Computed values

When the removal of one surface atom as TiCl4(g) on TiO2(110) (rutile, initially clean) + 5.2 HCl(ads) per nm² (1.15 nm² cell) is calculated with HSE06//r2SCAN+rVV10 (remark: not checked against measurements; a rebuilt layer, which a real surface needn't reach; an upper bound; sensitive to the slab's thickness), the ΔE_rem (minimum over sites found, any ligands supplied by the surface) is 2.51 eV. We ran HSE06//r2SCAN+rVV10 on the removal of one surface atom as H2O(g) on fluorinated rutile SnO2(110) surface (4.7 terminal and 4.7 bridging F per nm²) after adsorption of 6.2 HF per nm² (1.29 nm² cell) (remark: not checked against measurements; a rebuilt layer, which a real surface needn't reach; an upper bound; sensitive to the slab's thickness) and found that its ΔE_rem (minimum over sites found, any ligands supplied by the surface) is 1.44 eV.